{"compound": "Hf(OtBu)4 adsorbed on Ru(0001), with a full layer of H in fcc hollows", "system": "0.63 intact molecules per nm²", "method": "r²SCAN+rVV10", "net Bader charge of the adsorbate [e]": -0.04, "work function change upon adsorption [eV]": -0.04}